formula & space group & method & result \\
\hline
SrGa4Se7 & Pmn21 & r2SCAN+rVV10 & mean atoms-in-molecules (AIM) basin volume for Sr 23.3 Å3; mean atoms-in-molecules (AIM) basin volume for Ga 14.1 Å3; mean atoms-in-molecules (AIM) basin volume for Se 33.2 Å3 \\
FeCuLa$_2$O$_6$ & P2$_1$/c, monoclinic & r2SCAN+U & mean atoms-in-molecules (AIM) basin volume for La 17.3 Å3; mean atoms-in-molecules (AIM) basin volume for Cu 7.6 Å3; mean atoms-in-molecules (AIM) basin volume for Fe 6.9 Å3; mean atoms-in-molecules (AIM) basin volume for O 11.6 Å3 \\
SrGeOSe$_2$ & P2$_1$2$_1$2$_1$, orthorhombic & r2SCAN meta-GGA & mean atoms-in-molecules (AIM) basin volume for Sr 20.2 Å3; mean atoms-in-molecules (AIM) basin volume for Ge 12.4 Å3; mean atoms-in-molecules (AIM) basin volume for O 14.6 Å3; mean atoms-in-molecules (AIM) basin volume for Se 38.7 Å3 \\
Ta$_9$Ni$_2$S$_6$ & P-62m, hexagonal & r2SCAN meta-GGA & mean atoms-in-molecules (AIM) basin volume for Ni 15.0 Å3; mean atoms-in-molecules (AIM) basin volume for Ta 14.7 Å3; mean atoms-in-molecules (AIM) basin volume for S 22.0 Å3 \\
Pd$_2$Rh$_3$Fe$_2$ & Cmmm, orthorhombic & r2SCAN meta-GGA & mean atoms-in-molecules (AIM) basin volume for Fe 10.5 Å3; mean atoms-in-molecules (AIM) basin volume for Rh 14.6 Å3; mean atoms-in-molecules (AIM) basin volume for Pd 16.6 Å3 \\
Rb$_3$H$_6$B & Cmc2$_1$, orthorhombic & r2SCAN meta-GGA & mean atoms-in-molecules (AIM) basin volume for Rb 31.0 Å3; mean atoms-in-molecules (AIM) basin volume for B 3.9 Å3; mean atoms-in-molecules (AIM) basin volume for H 15.7 Å3 \\
Al$_2$Cu$_5$Ni & P4/mmm, tetragonal & r2SCAN meta-GGA & mean atoms-in-molecules (AIM) basin volume for Ni 14.3 Å3; mean atoms-in-molecules (AIM) basin volume for Cu 13.4 Å3; mean atoms-in-molecules (AIM) basin volume for Al 6.6 Å3 \\
Bi$_{12}$Rh$_3$Cl$_2$ & Fddd, orthorhombic & r2SCAN+rVV10 & mean atoms-in-molecules (AIM) basin volume for Rh 19.9 Å3; mean atoms-in-molecules (AIM) basin volume for Bi 29.7 Å3; mean atoms-in-molecules (AIM) basin volume for Cl 30.2 Å3 \\